DFT results

TiC (Fm-3m), Sb migration by the vacancy mechanism, on Ti's site, paired with a vacancy of Ti / r²SCAN (remark: not checked against measurements) / solute-vacancy binding energy (positive if they attract): 1.58 eV
TiSi2 (titanium disilicide) (#63), vacancy-assisted Mg migration, on the Si site, paired with a V_Si, axes a < c < b / optB86b-vdW on r2SCAN geometries (remark: not checked against measurements) / solute-vacancy binding energy (positive if they attract): 0.05 eV
TiSi (titanium monosilicide) (#62), vacancy-assisted Hf migration, on the Ti site, paired with a V_Ti, axes b < c < a / r²SCAN (remark: not checked against measurements) / solute-vacancy binding energy (positive if they attract): 0.04 eV
Al3Ni2 (#164), vacancy-assisted Bi migration, from substitutional Bi on the Ni sublattice plus an Ni vacancy, the most stable pair having Bi on an Al site / RPBE on r2SCAN geometries (remark: not checked against measurements; the host rearranges differently round the pair and the lone vacancy) / solute-vacancy binding energy (positive if they attract): 1.97 eV
AlSc (#221), vacancy-assisted Y migration, from substitutional Y on the Al sublattice plus an Al vacancy, the most stable pair having Y on an Sc site / r²SCAN (remark: not checked against measurements; the host rearranges differently round the pair and the lone vacancy) / solute-vacancy binding energy (positive if they attract): 0.65 eV
AlIr (#221), vacancy-assisted Y migration, on the Ir sublattice, in a pair with one Ir vacancy / RPBE on r2SCAN geometries (remark: not checked against measurements; may not be converged with the cell's size) / solute-vacancy binding energy (positive if they attract): 0.38 eV
RhSi (rhodium silicide) (#62), vacancy-assisted Cr migration, substitutional on the Rh site, paired with a Rh vacancy, b < a < c setting / optB86b-vdW on r2SCAN geometries (remark: not checked against measurements) / solute-vacancy binding energy (positive if they attract): 0.15 eV
Ti5Si3 (P63/mcm), Os migration by the vacancy mechanism, on Ti's site, paired with a vacancy of Ti / optB86b-vdW on r2SCAN geometries (remark: not checked against measurements) / solute-vacancy binding energy (positive if they attract): 0.14 eV